Calculated properties

According to HSEsol, HfTiAsSb [P6_3mc, #186] has a computed E_gap of 0.00 eV.

According to SevenNet-l3i5 (machine-learned potential), Cs2YScTe4 (cesium yttrium scandium telluride) [P-3m1, #164] has a shear modulus (VRH average) of 12.01 GPa, a VRH-averaged elastic modulus E of 31.45 GPa, an elastic stiffness constant C11 of 43.78 GPa, an elastic stiffness constant C12 of 21.57 GPa, an elastic stiffness constant C13 of 19.06 GPa and an elastic stiffness constant C33 of 40.55 GPa.

According to PET-OMAD-S (machine-learned potential), the Ag-Zn compound Ag7Zn3 [C2/m, #12] (-1% isotropic strain within the (001) plane) has an atomic volume of 15.7 A^3/atom.

At the HSE06+D3 level, Hf2SnSSe5 [P3m1, #156] (+1% isotropic strain within the (0001) plane) shows a (0001) out-of-plane strain of -0.511 %.

At the PBEsol level, Pb3SnSe4 (lead tin selenide) [I-42m, #121] (with the lattice vectors of Cd3SnSe4) shows a computed E_gap of 0.00 eV.

According to r²SCAN+D3(BJ), As2S2Se [R3m, #160] (remark: doubtful) has a directionally averaged hole effective mass (harmonic mean) of 1.201 m₀.

According to CHGNet 0.3.0 (machine-learned potential), TiHf2VO8 (titanium hafnium vanadium oxide) [C222, #21] (-2% isotropic strain within the (100) plane) has an atomic volume of 12.7 A^3/atom.

At the PBEsol level, the Cr-Fe-Pt compound Cr3Fe2Pt [P3m1, #156] shows a wavenumber of the lowest-lying optical phonon at the Brillouin zone centre (negative if imaginary) of -70.24 cm^-1.

At the PBEsol level, Cu2HgSiS4 [I-42m, #121] (under 6 GPa) shows a computed E_g (direct) of 0.665 eV.

At the PBEsol level, CsAlF4 (cesium aluminum fluoride) [P4/mbm, #127] (with the lattice vectors of RbAlF4) shows a static relative permittivity of 6.0.

According to G0W0+BSE, Li8ZrSnO8 (lithium zirconium tin oxide) [Amm2, #38] has an E_b (lowest direct exciton) of 1.376 eV, an energy of the lowest optically active exciton of 4.593 eV and a refractive index n at 589 nm with electron-hole interaction of 1.788.

At the PBEsol+DMFT level, the Ti-Co-Ni compound TiCo2Ni [I-4m2, #119] shows a long-time d-shell moment in the paramagnet (maximum over sites) of 0.666 μB, a largest equal-time local magnetic moment of any d shell of 1.620 μB and a quasiparticle mass renormalization of 1.933.